Computed values

Formula, Space group, Case, Functional, Remark, Result
Ti2CoCu, "P21/m, No. 11", "(0 1 0) surface, 4.5 Å thick", DFT-PBEsol, -, density of states N(E) averaged over approximately EF ± 0.2 eV 1.232 states/eV per atom
Pb4S2SeTe, "P2/m, No. 10", -, mBJ, -, calculated Eg 0.9 eV
CaCdBr4, "C2/m, No. 12", "nanosheet, 2-layer", r2SCAN+D3(BJ), -, ionization potential (IP) 7.7 eV
FeB-type TiSi, -, "(1 0 0) surface, 9.7 Å thick", DFT-PBEsol, -, density of states N(E) averaged over approximately EF ± 0.2 eV 0.557 states/eV per atom
Cd4ZnTe5, "Imm2, No. 44", -, bond-order (force field), -, VRH shear modulus G 17.82 GPa; Young's modulus E in the Hill approximation 46.58 GPa
PbCd4Se5, Imm2, -, optB88-vdW, -, electron band mass 0.72 m0
SnCuO2, "P4mm, No. 99", "nanosheet, 4-layer", DFT (LDA), doubtful, density of states N(E) averaged over approximately EF ± 0.2 eV 0.382 states/eV per atom
CrMo3C2N2, "P-6m2, No. 187", "neutral C vacancy, 32 atoms per supercell", DFT-PBE, -, density of states N(E) averaged over approximately EF ± 0.4 eV 0.473 states/eV per atom
In2SeS, R3m, -, PBE+D3(BJ), -, calculated largest eigenvalue gap in the neighborhood of the Fermi level 0.482 eV; calculated E_gap (HOMO-LUMO) 0.482 eV
RuCuAl2, "P4/mmm, No. 123", -, DFT-r2SCAN, -, unit-cell edge length a 4.153 Å; cell parameter along the c axis 3.021 Å
RuPd4AlI2, "I4/mmm, No. 139", -, PBE+D3(BJ), -, calculated Eg 0.0 eV
AlBSb2, "P-4m2, No. 115", -, DFT-PBEsol, doubtful: the cell and its end members may not have kept one structure, mixing enthalpy with respect to F-43m BSb and F-43m AlSb 185.0 meV/atom